With DFT (PBEsol), we obtain for GaSe$_2$ in P1, No. 1 (+2.4% strain along [100], no Poisson relaxation) a directional harmonic mean hole mass ⟨1/m$_h$*⟩⁻¹ of 1.489 m_0, an energy difference ΔE with respect to the unstrained lattice of 3.109 meV/atom and a uniaxial tensile stress (negative in compression) of 1.913 GPa.